Simulation summary

| Compound | System | Functional | Remark | Length of the shortest adsorbate-to-surface C-H bond [Å] |
|---|---|---|---|---|
| CH2 on Ru(0001)-(1×1)-H with H in fcc hollow sites | molecular adsorption, coverage 0.99 nm⁻² | rev-vdW-DF2 | a bond of the surface opens | 1.11 |